Calculated properties

Y4AgZn (space group P4/mmm) by OFR2 -> E_form -0.20 eV/atom
Mg2RuFeO6 (space group R3), R3 order with 23% unlike pairs by PBEsol (remark: doubtful) -> E_form -1.74 eV/atom
Zr3Bi2Ga (space group Cmcm) by r²SCAN -> E_form -0.38 eV/atom
intermetallic NiAgIn2 (space group P2_1/m, monoclinic) by LDA (remark: doubtful: it includes the strain energy of another functional's geometry) -> E_form -0.03 eV/atom